Computed values

BaSc2F8 (space group C2/m), (001) surface / r2SCAN / surface energy: 0.47 J/m2